r²SCAN run on amorphous In-Zn oxide (In:Zn = 1:5), Zn atom (bonded to 4 O; 3.75 Å from the defect) at interstitial H (charge -1; as a hydroxyl; nearest metals Zn at 2.4 Å, Zn at 2.6 Å, Zn at 2.7 Å, Zn at 2.9 Å and Zn at 3.0 Å) (remark: not checked against measurements; a learned potential made the glass; it may ionize in a larger cell; metals trap two of the electrons, and in HSE06 such forms are almost never as stable as charge +1; without the cell's charged background, about 0.2 eV higher per unit of positive charge; with the core hole its sign may differ) finished: Zn 1s binding energy shift in the initial-state approximation, relative to the Zn mean in the pristine film = 0.10 eV, initial-state ΔBE(Zn 1s) vs. the same atom without the defect = 0.02 eV
r²SCAN run on amorphous-phase InGaZnO4, Zn atom (neighbours O at 1.95, 1.96, 2.04 and 2.10 Å; nearest metal Zn at 2.89 Å; 2.23 Å from the defect) at an O vacancy (charge +2; the missing O was bonded to 1 In, 1 Ga and 2 Zn; nearest metals Zn at 2.2 Å, Zn at 2.4 Å, Ga at 2.5 Å, In at 2.6 Å and Ga at 3.5 Å) (remark: not checked against measurements; a learned potential made the glass; without the cell's charged background, about 0.2 eV higher per unit of positive charge; with the core hole its sign may differ) finished: Zn 1s binding energy shift in the initial-state approximation, relative to the Zn mean in the pristine film = 0.50 eV, initial-state ΔBE(Zn 1s) vs. the same atom without the defect = 0.73 eV
r²SCAN run on amorphous Ga-Zn-O with Ga:Zn = 1:1, Zn atom (bonded to 4 O; 2.82 Å from the defect) at interstitial H (charge -1; as H on metal; nearest metals Zn at 1.7 Å, Zn at 1.7 Å, Zn at 2.8 Å, Zn at 3.1 Å and Ga at 3.2 Å) (remark: not checked against measurements; a learned potential made the glass; usually not the lowest form at this charge; without the cell's charged background, about 0.2 eV higher per unit of positive charge; with the core hole its sign may differ) finished: Zn 1s binding energy shift in the initial-state approximation, relative to the Zn mean in the pristine film = -0.07 eV, initial-state ΔBE(Zn 1s) vs. the same atom without the defect = -0.10 eV
r²SCAN run on amorphous In-Zn-O with In:Zn = 1:1, Zn atom (neighbours O at 1.99, 2.01 and 2.03 Å; H at 1.66 Å; nearest metal Zn at 2.77 Å; 1.66 Å from the defect) at an O vacancy with one H 4.1 Å away (charge -1; as H on metal; the missing O was bonded to 2 In and 2 Zn; the metals nearest to the vacant site are Zn at 1.6 Å, In at 1.8 Å, In at 2.5 Å, In at 3.1 Å and Zn at 3.3 Å) (remark: not checked against measurements; a learned potential made the glass; metals trap two of the electrons, and in HSE06 such forms are almost never as stable as charge +1; without the cell's charged background, about 0.2 eV higher per unit of positive charge; with the core hole its sign may differ) finished: Zn 1s binding energy shift in the initial-state approximation, relative to the Zn mean in the pristine film = 0.71 eV, initial-state ΔBE(Zn 1s) vs. the same atom without the defect = 0.31 eV
r²SCAN run on amorphous phase of In-Ga-Zn-O with 1:1:2 cation stoichiometry, Zn atom (bonded to 4 O; 2.59 Å from the defect) at interstitial H (charge +1; as a hydroxyl; nearest metals Zn at 2.4 Å, Zn at 2.6 Å, Zn at 2.8 Å, Ga at 2.9 Å and In at 3.0 Å) (remark: not checked against measurements; a learned potential made the glass; includes a lasting rearrangement of the glass; without the cell's charged background, about 0.2 eV higher per unit of positive charge; with the core hole its sign may differ) finished: Zn 1s binding energy shift in the initial-state approximation, relative to the Zn mean in the pristine film = 0.07 eV, initial-state ΔBE(Zn 1s) vs. the same atom without the defect = 0.42 eV
r²SCAN run on amorphous phase of In-Ga-Zn-O with 5:1:6 cation stoichiometry, Zn atom (bonded to 4 O; 2.44 Å from the defect) at interstitial H (charge +1; as a hydroxyl; nearest metals Zn at 2.4 Å, Ga at 2.5 Å, In at 2.7 Å, In at 2.7 Å and In at 3.0 Å) (remark: not checked against measurements; a learned potential made the glass; includes a lasting rearrangement of the glass; without the cell's charged background, about 0.2 eV higher per unit of positive charge; with the core hole its sign may differ) finished: Zn 1s binding energy shift in the initial-state approximation, relative to the Zn mean in the pristine film = -0.02 eV, initial-state ΔBE(Zn 1s) vs. the same atom without the defect = 0.02 eV
r²SCAN run on amorphous phase of In-Ga-Zn-O with 1:3:2 cation stoichiometry, Zn atom (bonded to 5 O; 2.54 Å from the defect) at interstitial H (charge +1; as a hydroxyl; nearest metals Ga at 2.3 Å, Zn at 2.4 Å, Zn at 2.5 Å, Zn at 2.7 Å and Ga at 2.9 Å) (remark: not checked against measurements; a learned potential made the glass; includes a lasting rearrangement of the glass; without the cell's charged background, about 0.2 eV higher per unit of positive charge; with the core hole its sign may differ) finished: Zn 1s binding energy shift in the initial-state approximation, relative to the Zn mean in the pristine film = 0.05 eV, initial-state ΔBE(Zn 1s) vs. the same atom without the defect = 0.02 eV
r²SCAN run on amorphous In-Zn-O with In:Zn = 2:1, Zn atom (bonded to 5 O; 2.90 Å from the defect) at interstitial H (charge -1; as H on metal; nearest metals Zn at 1.8 Å, In at 1.9 Å, Zn at 2.3 Å, Zn at 2.9 Å and In at 3.5 Å) (remark: not checked against measurements; a learned potential made the glass; usually not the lowest form at this charge; without the cell's charged background, about 0.2 eV higher per unit of positive charge; with the core hole its sign may differ) finished: Zn 1s binding energy shift in the initial-state approximation, relative to the Zn mean in the pristine film = -0.60 eV, initial-state ΔBE(Zn 1s) vs. the same atom without the defect = -0.31 eV
r²SCAN run on amorphous Ga-Zn-O with Ga:Zn = 1:5, Zn atom (bonded to 3 O; to 4 O without the defect; 3.58 Å from the defect) at an O vacancy holding one H (charge -1; as H on metal; the missing O was bonded to 1 Ga and 3 Zn; nearest metals Zn at 1.6 Å, Zn at 2.2 Å, Zn at 2.2 Å, Ga at 2.3 Å and Zn at 3.3 Å) (remark: not checked against measurements; a learned potential made the glass; it may ionize in a larger cell; metals trap two of the electrons, and in HSE06 such forms are almost never as stable as charge +1; without the cell's charged background, about 0.2 eV higher per unit of positive charge; with the core hole its sign may differ) finished: Zn 1s binding energy shift in the initial-state approximation, relative to the Zn mean in the pristine film = 0.55 eV, initial-state ΔBE(Zn 1s) vs. the same atom without the defect = -0.25 eV
r²SCAN run on amorphous Ga-Zn-O with Ga:Zn = 1:2, Zn atom (bonded to 4 O; 3.38 Å from the defect) at an O vacancy holding two H (charge +2; as one H on metal and a hydroxyl; the missing O was bonded to 4 Zn; nearest metals Zn at 1.8 Å, Zn at 1.9 Å, Zn at 2.1 Å, Zn at 2.4 Å and Zn at 3.4 Å) (remark: not checked against measurements; a learned potential made the glass; without the cell's charged background, about 0.2 eV higher per unit of positive charge; with the core hole its sign may differ) finished: Zn 1s binding energy shift in the initial-state approximation, relative to the Zn mean in the pristine film = -0.18 eV, initial-state ΔBE(Zn 1s) vs. the same atom without the defect = -0.17 eV
r²SCAN run on amorphous In-Zn-O with In:Zn = 1:3, Zn atom (with a share of the trapped electrons; neighbours O at 1.93 and 1.97 Å; nearest metal Zn at 2.37 Å; 1.53 Å from the defect) at an O vacancy with one H 3.2 Å away (charge -1; as H on metal; the missing O was bonded to 4 Zn; the metals nearest to the vacant site are Zn at 1.5 Å, Zn at 1.6 Å, Zn at 2.0 Å, Zn at 2.7 Å and Zn at 3.2 Å) (remark: not checked against measurements; a learned potential made the glass; it may ionize in a larger cell; metals trap two of the electrons, and in HSE06 such forms are almost never as stable as charge +1; without the cell's charged background, about 0.2 eV higher per unit of positive charge; with the core hole its sign may differ) finished: Zn 1s binding energy shift in the initial-state approximation, relative to the Zn mean in the pristine film = 0.93 eV, initial-state ΔBE(Zn 1s) vs. the same atom without the defect = 0.64 eV
r²SCAN run on amorphous Ga-Zn oxide (Ga:Zn = 2:1), Zn atom (bonded to 4 O; 3.27 Å from the defect) at an O vacancy (charge +2; the missing O was bonded to 2 Ga and 1 Zn; nearest metals Zn at 2.4 Å, Ga at 2.5 Å, Ga at 2.8 Å, Ga at 2.9 Å and Zn at 3.3 Å) (remark: not checked against measurements; a learned potential made the glass; without the cell's charged background, about 0.2 eV higher per unit of positive charge; with the core hole its sign may differ) finished: Zn 1s binding energy shift in the initial-state approximation, relative to the Zn mean in the pristine film = -0.36 eV, initial-state ΔBE(Zn 1s) vs. the same atom without the defect = -0.09 eV
r²SCAN run on amorphous phase of In-Ga-Zn-O with 1:4:1 cation stoichiometry, Zn atom (bonded to 4 O and 1 H; to 4 O without the defect; 1.78 Å from the defect) at an O vacancy holding one H (charge -1; as H on metal; the missing O was bonded to 3 Ga and 1 Zn; nearest metals Ga at 1.5 Å, Ga at 1.8 Å, Zn at 2.2 Å, Ga at 2.4 Å and Zn at 3.4 Å) (remark: not checked against measurements; a learned potential made the glass; it may ionize in a larger cell; metals trap two of the electrons, and in HSE06 such forms are almost never as stable as charge +1; without the cell's charged background, about 0.2 eV higher per unit of positive charge; with the core hole its sign may differ) finished: Zn 1s binding energy shift in the initial-state approximation, relative to the Zn mean in the pristine film = 0.11 eV, initial-state ΔBE(Zn 1s) vs. the same atom without the defect = -0.14 eV
r²SCAN run on amorphous Ga-Zn oxide (Ga:Zn = 5:1), Zn atom (neighbours O at 1.99, 1.99, 2.01 and 2.48 Å; H at 1.71 Å; nearest metal Ga at 2.82 Å; 1.71 Å from the defect) at interstitial H (charge -1; as H on metal; nearest metals Zn at 1.7 Å, Ga at 1.7 Å, Zn at 2.5 Å, Ga at 2.9 Å and Ga at 3.1 Å) (remark: not checked against measurements; a learned potential made the glass; usually not the lowest form at this charge; without the cell's charged background, about 0.2 eV higher per unit of positive charge; with the core hole its sign may differ) finished: Zn 1s binding energy shift in the initial-state approximation, relative to the Zn mean in the pristine film = 0.06 eV, initial-state ΔBE(Zn 1s) vs. the same atom without the defect = 0.05 eV
r²SCAN run on amorphous phase of In-Ga-Zn-O with 2:1:3 cation stoichiometry, Zn atom (bonded to 4 O; 2.83 Å from the defect) at an O vacancy (charge +2; the missing O was bonded to 3 In and 1 Zn; nearest metals In at 2.2 Å, Zn at 2.4 Å, In at 2.4 Å, In at 2.5 Å and Zn at 2.8 Å) (remark: not checked against measurements; a learned potential made the glass; without the cell's charged background, about 0.2 eV higher per unit of positive charge; with the core hole its sign may differ) finished: Zn 1s binding energy shift in the initial-state approximation, relative to the Zn mean in the pristine film = -0.08 eV, initial-state ΔBE(Zn 1s) vs. the same atom without the defect = 0.10 eV
r²SCAN run on amorphous phase of In-Ga-Zn-O with 1:1:4 cation stoichiometry, Zn atom (neighbours O at 1.94, 1.98 and 2.14 Å; H at 1.62 Å; nearest metal Zn at 2.93 Å; 1.62 Å from the defect) at an O vacancy holding one H (charge -1; as H on metal; the missing O was bonded to 1 Ga and 2 Zn; nearest metals Ga at 1.6 Å, Zn at 1.7 Å, Zn at 2.3 Å, Zn at 3.1 Å and Zn at 3.2 Å) (remark: not checked against measurements; a learned potential made the glass; metals trap two of the electrons, and in HSE06 such forms are almost never as stable as charge +1; without the cell's charged background, about 0.2 eV higher per unit of positive charge; with the core hole its sign may differ) finished: Zn 1s binding energy shift in the initial-state approximation, relative to the Zn mean in the pristine film = 0.50 eV, initial-state ΔBE(Zn 1s) vs. the same atom without the defect = 0.38 eV
r²SCAN run on amorphous In-Zn oxide (In:Zn = 1:2), Zn atom (bonded to 4 O; 2.52 Å from the defect) at an O vacancy (charge +2; the missing O was bonded to 2 In and 2 Zn; nearest metals In at 2.4 Å, Zn at 2.5 Å, Zn at 2.7 Å, In at 2.8 Å and Zn at 2.9 Å) (remark: not checked against measurements; a learned potential made the glass; includes a lasting rearrangement of the glass; without the cell's charged background, about 0.2 eV higher per unit of positive charge; with the core hole its sign may differ) finished: Zn 1s binding energy shift in the initial-state approximation, relative to the Zn mean in the pristine film = 0.75 eV, initial-state ΔBE(Zn 1s) vs. the same atom without the defect = 0.48 eV
r²SCAN run on amorphous In-Ga-Zn oxide (In:Ga:Zn = 1:3:6), Zn atom (bonded to 4 O; 3.46 Å from the defect) at an O vacancy (charge 0; the missing O was bonded to 1 Ga and 3 Zn; nearest metals Zn at 1.5 Å, Ga at 1.6 Å, Zn at 2.0 Å, Zn at 2.7 Å and Zn at 3.5 Å) (remark: not checked against measurements; a learned potential made the glass; with the core hole its sign may differ) finished: Zn 1s binding energy shift in the initial-state approximation, relative to the Zn mean in the pristine film = -0.17 eV, initial-state ΔBE(Zn 1s) vs. the same atom without the defect = -0.12 eV
r²SCAN run on amorphous phase of In-Ga-Zn-O with 3:1:1 cation stoichiometry, Zn atom (bonded to 4 O; 2.37 Å from the defect) at interstitial H (charge +1; as a hydroxyl; nearest metals Zn at 2.4 Å, Zn at 2.4 Å, In at 2.7 Å, In at 2.9 Å and Ga at 3.0 Å) (remark: not checked against measurements; a learned potential made the glass; without the cell's charged background, about 0.2 eV higher per unit of positive charge; with the core hole its sign may differ) finished: Zn 1s binding energy shift in the initial-state approximation, relative to the Zn mean in the pristine film = -0.18 eV, initial-state ΔBE(Zn 1s) vs. the same atom without the defect = -0.07 eV
r²SCAN run on amorphous phase of In-Ga-Zn-O with 1:2:1 cation stoichiometry, Zn atom (bonded to 3 O; to 4 O without the defect; 2.33 Å from the defect) at an O vacancy holding one H (charge +1; as H on metal; the missing O was bonded to 1 In, 1 Ga and 1 Zn; nearest metals Ga at 1.8 Å, Zn at 2.3 Å, In at 2.6 Å, Ga at 3.2 Å and Zn at 3.3 Å) (remark: not checked against measurements; a learned potential made the glass; without the cell's charged background, about 0.2 eV higher per unit of positive charge; with the core hole its sign may differ) finished: Zn 1s binding energy shift in the initial-state approximation, relative to the Zn mean in the pristine film = 0.99 eV, initial-state ΔBE(Zn 1s) vs. the same atom without the defect = 0.93 eV
r²SCAN run on amorphous phase of In-Ga-Zn-O with 4:2:3 cation stoichiometry, Zn atom (neighbours O at 1.93, 2.03, 2.31 and 2.31 Å; H at 1.61 Å; nearest metal In at 3.16 Å; 1.61 Å from the defect) at an O vacancy with one H 3.5 Å away (charge -1; as H on metal; the missing O was bonded to 3 In and 1 Zn; the metals nearest to the vacant site are In at 1.9 Å, In at 2.2 Å, In at 2.2 Å, In at 2.4 Å and Zn at 2.9 Å) (remark: not checked against measurements; a learned potential made the glass; it may ionize in a larger cell; metals trap two of the electrons, and in HSE06 such forms are almost never as stable as charge +1; without the cell's charged background, about 0.2 eV higher per unit of positive charge; with the core hole its sign may differ) finished: Zn 1s binding energy shift in the initial-state approximation, relative to the Zn mean in the pristine film = 0.05 eV, initial-state ΔBE(Zn 1s) vs. the same atom without the defect = 0.16 eV